self-trapped holes (a peroxide at charge +2) in amorphous In-Ga oxide (In:Ga = 1:5), on atoms within a few Å of an O site at the top of the valence band, originally bonded to Ga at 1.81 Å, Ga at 1.98 Å, In at 2.07 Å, Fermi level at the conduction band minimum, against the perfect film
functional: DD-PBE0
remark: a learned potential made the glass; not checked against measurements, and a related check on crystals missed; one site in one model
formation energy in charge state +2: 5.52 eV

clean (10-10) face of ZnO in the wurtzite structure, etch step PF3(g) → F (on 2 Zn) + PF2 (on 1 O and 1 Zn) (PF3 breaking its P-F bond), 1.34 nm² surface cell
functional: r2SCAN+rVV10
remark: the saddle covers only a later part of the step
Δμ⊥ per cell (initial surface → TS, outward positive): -0.29 e Å

a-InGaZnO4, Zn atom (neighbours O at 1.90, 1.97, 1.97 and 2.02 Å; nearest metal Ga at 2.97 Å), no defects, quench #6
functional: LAK ΔSCF on r2SCAN geometries
remark: not checked against measurements; a learned potential made the glass
Zn 2p core-level binding energy shift relative to the Zn average in the defect-free film: -0.55 eV

gaseous SiF3(SH)⁻, doublet, in loosely held pieces, anion of: trifluoro(sulfanyl)silane
functional: ωB97X-D3(BJ)
ZPE: 0.336 eV
lowest harmonic wavenumber ν̃_min: 102 cm⁻¹
ω_max (harmonic): 867 cm⁻¹

O-vacancy complex with 2 N in place of 2 neighboring O, near the interface between amorphous Al2O3 and the amorphous InGaZnO4 beneath it, a-InGaZnO4 side of interface 2, d = 0.7 Å
functional: HSE06
remark: one site in one model; a lower structure may be missing; includes a wider rearrangement of the stack; an unsure charge correction; not checked against measurements
ΔE of passivation exchanging atoms with molecular N2 and O2 (negative means exothermic), EF = midgap of amorphous InGaZnO4: 5.60 eV

Ti(N(CH3)2)2Cl2 + AlH(CH3)2 → Ti(N(CH3)2)2Cl + AlH(CH3)2Cl (all species adsorbed on Al3Ti(110), Al termination)
functional: r2SCAN+rVV10//rev-vdW-DF2
remark: this method puts whole depositions too far uphill
ΔE of reaction with adsorbates at infinite separation: 0.04 eV

fluorite-type cobalt disilicide, Nb_Co defect
functional: PBEsol
remark: not checked against measurements
formation energy change ΔE_form for a -1.5% hydrostatic change in cell volume: 228 meV
formation energy change ΔE_form for a +1.5% hydrostatic change in cell volume: -222 meV
formation energy relative to the unstrained crystal at -2% biaxial strain in the (001) plane, most stable orientation: -25 meV
formation energy relative to the unstrained crystal at +2% biaxial strain in the (001) plane, most stable orientation: -726 meV
formation energy at -1% strain under [100] uniaxial stress relative to the unstrained crystal, energetically most favourable orientation: -127 meV
formation energy at +1% strain under [100] uniaxial stress relative to the unstrained crystal, energetically most favourable orientation: -115 meV

TiSi2 (titanium disilicide) (Fddd), free-standing 0.57 nm diameter [010] nanowire, axes chosen so that a < b < c, 15-atom Ti5Si10 repeat unit
functional: PBEsol on rescaled r2SCAN geometries
remark: this method missed its lab check on elements' work functions; partly reconstructed from the ideal cut; counted from a Fermi level inside its gap
work function: 4.44 eV

gaseous CH2CHCHO, 10 Pa in 100 Pa of N2
functional: unimolecular rate theory on ωB97M(2)//PBE0-D3(BJ)
remark: the same calculation in ωB97M-V missed its lab check on main-group rates; faster routes may be missing
log10 of an upper bound on the summed rates of all one-step unimolecular decomposition channels in s⁻¹ at 100 °C: -35.4
log10 of an upper bound on the summed rates of all one-step unimolecular decomposition channels in s⁻¹ at 200 °C: -24.3
log10 of an upper bound on the summed rates of all one-step unimolecular decomposition channels in s⁻¹ at 300 °C: -17.0
log10 of an upper bound on the summed rates of all one-step unimolecular decomposition channels in s⁻¹ at 400 °C: -12.0
temperature at which the maximum estimate of the total one-step unimolecular dissociation rate reaches 0.01 s⁻¹: 780 °C

SiBCN (amorphous, 8 at% H, model formula Si28B24N54C8H10), reaction Si-N + NH3 → Si-NH2 + H-N of one molecule with one Si-N bond, one bond chosen as representative, 1.75 Å long, coordination 4 N at the attacked Si and 3 Si at the leaving N, angles to the bond at that N 99° and 125°
functional: r2SCAN+rVV10
remark: this method missed its lab check on reaction energies; the glass is a bond-switching model; this glass's gap and easiest reactions may be those of defects; the attacked bond doesn't fully break; the search may have missed a lower form
reaction Gibbs energy at 25 °C and 1 bar partial pressure of each gas: 4.33 eV
reaction Gibbs energy at 400 °C and 1 bar partial pressure of each gas: 4.97 eV
reaction Gibbs energy at 900 °C and 1 bar partial pressure of each gas: 5.79 eV

fluorinated α-Al2O3(0001) with 10.2×10¹⁴ F/cm², ligand transfer F* + AlCl(CH3)2 → Cl* + AlF(CH3)2, which hands Cl to a top Al atom (originally bonded to 2 O and 2 F), 1.37 nm² surface cell
functional: HSE06-D3(BJ)//r2SCAN+rVV10
remark: not checked against measurements; the starting site has a lower form
E_ads of the reactant prior to reaction (more negative = stronger binding): -1.78 eV
overall reaction energy, separated reactants to separated products: -0.06 eV
E(adsorbed products) − E(separated reactants): -2.00 eV
desorption energy of the volatile product: 1.94 eV

gaseous Mo(NtBu)Cl2⁻, doublet, anion of: (tert-butylimido)dichloromolybdenum
functional: r2SCAN-D4//ωB97X-D3(BJ)
remark: a ground state's spin is unsure
ΔEel(doublet → quartet): -0.02 eV

a Ge dangling bond (backed by two Si and one Ge) near the interface of SiO2 on relaxed Si0.5Ge0.5(001), 0.9 Å into the Si0.5Ge0.5 from interface 1, total charge +1, reaction: Ge-H + H on an anion → bare Ge + H2
functional: r2SCAN + transition-state theory with a kT/h prefactor
remark: one path at one site in one model; the reactants have a lower arrangement; the same calculation in HSE06 missed its lab check
common logarithm of the forward rate coefficient in s⁻¹, with zero-point correction, at 125 °C: 7.7
common logarithm of the forward rate coefficient in s⁻¹, with zero-point correction, at 400 °C: 10.0

In-Ga-Zn oxide (amorphous, 5:1:6 metal atomic ratio), In atom (bonded to 6 O at 2.10 to 2.53 Å), no defects, quench #3
functional: r2SCAN
remark: such values missed their lab check, which had only other elements; a learned potential made the glass
¹¹⁵In quadrupolar coupling constant C_Q: 303 MHz
electric-field-gradient (EFG) asymmetry η: 0.27

reaction Mo(N(CH3)2)4* + O* → Mo(CH3NCH2)(N(CH3)2)3* + OH* on Mo(111)
functional: optB88-vdW//rev-vdW-DF2
remark: the same calculation in rev-vdW-DF2 missed its lab check
Ea relative to separately adsorbed reactants: 0.71 eV

Ru-substituted ZrSi2(021) (Si-terminated, one Si → Ru, site depth 0.4 Å), axes c < a < b, Ru relaxes off the site
functional: rev-vdW-DF2
remark: this method missed its lab check on pure metals
formation energy of substitutional Ru on the Si site (referenced to the elemental solids): -0.14 eV
segregation energy relative to the equivalent site 5.3 Å below the surface (negative if this site is favored): -1.36 eV